Simulation summary

Within r2SCAN+rVV10, H-covered Cu(110) at a coverage of 22.3 H atoms/nm², starting from the clean surface (0.72 nm^2 surface supercell) is found to have a N_broken (back bonds, per cell) of 0.0.
O-covered Rh(100) at a coverage of 27.9 O atoms/nm², starting from the clean surface (1.15 nm^2 surface supercell) was studied in r2SCAN+rVV10 (remark: a rebuilt layer, which a real surface needn't reach; its electronic state is in doubt), where its N_broken (back bonds, per cell) equals 68.
Within r2SCAN+rVV10, S-covered Mo(110) at a coverage of 4.8 S atoms/nm², starting from the clean surface (0.84 nm^2 surface supercell) is found to have a N_broken (back bonds, per cell) of 0.0.
initially bare Al(100), after adsorbing 6.3 Cl per nm² (1.27 nm² cell) was studied in r2SCAN+rVV10 (remark: a rebuilt layer, which a real surface needn't reach), where its N_broken (back bonds, per cell) equals 21.
Within r2SCAN+rVV10, hydroxylated monoclinic HfO2(-111), with 2.3 terminal OH and 2.3 bridging OH per nm², after replacing 3.1 OH per nm² by Br (1.31 nm² cell) is found to have a N_broken (back bonds, per cell) of 0.0.
Within r2SCAN+rVV10, the GaN(0001) surface precovered with 3/4 ML OH and 1/4 ML H2O atop Ga, with 1.0 HCl per nm² then adsorbed (1.05 nm^2 surface supercell) (remark: the polar slab has an unscreened field; the starting surface has a lower form) is found to have a N_broken (back bonds, per cell) of 0.0.
an otherwise bare anatase TiO2(101) slab carrying 0.9 adsorbed HBr per nm² (1.16 nm^2 surface supercell) was studied in r2SCAN+rVV10, where its N_broken (back bonds, per cell) equals 0.0.
Within r2SCAN+rVV10, H-covered Ni(100) at a coverage of 12.5 H atoms/nm², starting from the clean surface (0.96 nm^2 surface supercell) is found to have a N_broken (back bonds, per cell) of 0.0.
Within r2SCAN+rVV10, Si(110), with one H on each top Si atom, after replacing 0.8 H per nm² by F (1.25 nm² cell) is found to have a N_broken (back bonds, per cell) of 0.0.
the RuAl(110) surface carrying 8.0 adsorbed hydrogen atoms per nm², with no adsorbates beforehand (1.00 nm^2 surface supercell) was studied in r2SCAN+rVV10 (remark: r2SCAN+rVV10's magnetism here may be an artefact), where its N_broken (back bonds, per cell) equals 0.0.
Within r2SCAN+rVV10, O-covered Ru(0001) at a coverage of 15.9 O atoms/nm², starting from the clean surface (0.76 nm^2 surface supercell) is found to have a N_broken (back bonds, per cell) of 0.0.
Within r2SCAN+rVV10, single-layer MoS2 after substitution of 2 O for each of 8.6 S atoms per nm² (1.40 nm^2 surface supercell) (remark: a rebuilt layer, which a real surface needn't reach) is found to have a N_broken (back bonds, per cell) of 6.